Computed values

We ran DFT-r2SCAN on AuZnZr(10-13) surface [P63/mmc, #194] and found that its γ_surf is 1.49 J m⁻².
We ran DFT-r2SCAN on cubic double perovskite Ba2NaO6Os and found that its highest magnetic moment on any atom is 0.45 Bohr magnetons, its magnetisation μ_0M is 0.08 T and its energy change from FM to the most stable non-FM ordering is 11 meV per magnetic atom. As measured, Ba2NaO6Os (Fm-3m) has a saturation moment per atom of 0.02 μB (double perovskite).